With r2SCAN+rVV10, we obtain for one N2 molecule in amorphous SiO2 (at one cell's bottleneck, in a ring of 7 Si and 7 O atoms, centred 2.08 Å from the nearest atom of the undisturbed glass, closest contact N to O 2.65 Å) (remark: a learned potential made the glass) a length of the hop over the barrier of 5.2 Å, a largest net move of an atom of the glass in the hop over the barrier of 0.3 Å, a barrier of that single hop from its shallower side (at coarser settings) of 0.70 eV and a barrier of that single hop from its deeper side (at coarser settings) of 0.89 eV.